DFT results

Compound  Symmetry  Theory  Remark  Heat of formation [eV per atom]
MoB3 (molybdenum triboride)  C2/m, #12  PBEsol  -  -0.28
Ba1 Ca3 Mg1 Te5  Cm, #8  rev-vdW-DF2  doubtful: it includes the strain energy of another functional's geometry  -1.50